HSE06 hybrid DFT run on BiCu₂CsCl₆ (space group R-3), uniaxially strained by -3% along [0001], zero transverse strain finished: computed band gap = 3.5 eV